Calculated properties

At the r²SCAN+rVV10 level, polar orthorhombic (Pca21) ZrO2 with Cd on 3.12% of the cation sites and compensating vacancies on 1.56% of the O sites (stress-free, one quasi-random Zr31CdO63 cell, uniform polarization reversal with oxygen crossing the cation planes, through Pbcm) shows a mean travel of the anions relative to the cations of 0.695 Å and an effective charge of an anion over its travel of -2.01 e.
At the HSE06 level, Al on C's site next to B on C's site in C [Fd-3m] (in its lowest form at each charge) shows a relaxation volume (charge +1, Fermi level at the valence band top) of 10.4 Å³, a relaxation volume (charge +1, Fermi level at the conduction band bottom) of 11.2 Å³, a slope of the formation energy with tensile biaxial strain in the (001) plane (charge +1, Fermi level at the valence band top, minimum over orientations) of -582 meV/%, a slope of the formation energy with tensile biaxial strain in the (001) plane (charge +1, Fermi level at the valence band top, maximum over orientations) of -512 meV/%, a slope of the formation energy with tensile strain under uniaxial stress along [110] (charge +1, Fermi level at the valence band top, minimum over orientations) of -358 meV/% and a slope of the formation energy with tensile strain under uniaxial stress along [110] (charge +1, Fermi level at the valence band top, maximum over orientations) of -219 meV/%.
According to r2SCAN, interstitial N in Rh [Fm-3m] (in the lowest form on its migration path) (remark: the same calculation in PBEsol missed its lab check) has an isotropic principal value of the elastic dipole (positive if it expands the crystal) of 15.0 eV.
According to optB88-vdW//r²SCAN+rVV10, the reaction Ge2H6 → GeH3* + GeH3* on p(2×2) asymmetric-dimer structure of clean Si(100) (lateral cell area: 1.18 nm²) (remark: r2SCAN+rVV10 missed its lab check on barriers; a lower path may exist) has an activation barrier (from the adsorbed state) of 0.63 eV and a transition-state energy (relative to the separated reactants) of -0.13 eV.